First-principles data

1. Mg2ScSn3(010) (Cmmm, orthorhombic), 21.4 Å film: HSE06 (remark: doubtful: it includes the strain energy of another functional's geometry) γ_surf 0.5 J/m^2
2. BeHgZn2S4 (R3m, rhombohedral), Cu_Zn center (site 2 of 2), 1 in 8: PET-OMat-S (machine-learned potential) ΔE_sub 1.4 eV
3. Sc2InN3(100) (P4/nmm, tetragonal), 4.8 Å film: HSE06 (remark: doubtful: the run may have ended in a false, metastable or unconverged electronic or spin state) WF 3.9 eV
4. theta-MnN (I4/mmm), Sb substituting for Mn, 1 in 16: LDA (remark: doubtful: it includes the strain energy of another functional's geometry) ΔE_sub 4.2 eV
5. Mo2GaC (R3m): HSE06 (remark: doubtful: it includes the strain energy of another functional's geometry) E_f -0.1 eV/atom
6. SrCu2O3 (Pmmn, orthorhombic): PBEsol E_f -1.4 eV/atom
7. rhombohedral BaBiO3, Y_Ba center, 1 in 6: HSE06 computed maximum gap around the Fermi energy 0.676 eV, computed energy gap between occupied and unoccupied states 0.000 eV
8. Pb2CoWO6 (C2/m, monoclinic), Nb_W center, 1 in 4: r²SCAN (remark: not the ground state) net spin magnetic moment per cell 13 Bohr magnetons, maximum local spin moment 2.780 Bohr magnetons
9. CuBiO3(001) (P2_1/c, monoclinic), 16.7 Å film: PBEsol+U (remark: doubtful: it includes the strain energy of another functional's geometry) γ_surf 0.5 J/m^2
10. Hf2Ti2S5Se3 (Pm, monoclinic), Te_Se center (site 1 of 3), 1 in 6: rVV10 ΔE_sub 0.8 eV
11. CuAl2-type FeGe2, Pb_Ge center, 1 in 16: PBEsol+DMFT largest local d moment surviving at long times in the paramagnet 1.048 Bohr magnetons, largest instantaneous d-electron local moment 1.956 Bohr magnetons
12. YInIr2O7 (Imma, orthorhombic): HSE06 E_f -1.6 eV/atom
13. W3ReSSe7 (Pm): r2SCAN+rVV10 lattice constant a 5.681 Å, cell length b 3.295 Å, unit-cell parameter c 13.05 Å, angle β between the conventional lattice vectors a and c 90.07 degrees
14. AgBiF4(101) (P4/mmm, tetragonal), 6.5 Å film: HSE06 ionization potential 7.7 eV
15. Cu2CrSe4, Bi_Cu center in a sheet, 1 in 8: SCAN+rVV10 computed energy gap between occupied and unoccupied states 0.000 eV
16. NbW2 (Cmmm), (100) surface, 6.4 Å film: HSE06 DOS within ~0.2 eV of EF 0.791 states/eV per atom